Computed values

Sb4Se3Te3 in Pm by PBE+D3(BJ) → average volume per atom 29 Å3/atom
AlSSeTl in R3m, (11-20) surface, 3.7 Å thick film by DFT (PBE) → ionization potential 5.8 eV
Mg2O4Si in I4_1/amd by DFT (PBEsol) → lattice parameter a 5.711 angstrom, length of lattice vector c 8.076 angstrom
Al2As2GaP in P3m1, neutral Va_As defect (next to 4 Al), biaxial ε_∥ = +1.5%, (0001) plane in the ordered lattice's basis, cell size 24 atoms, μ_i at pure-element values by MACE-MPA-0+D3(BJ) (machine-learned potential) → E_form 3.6 eV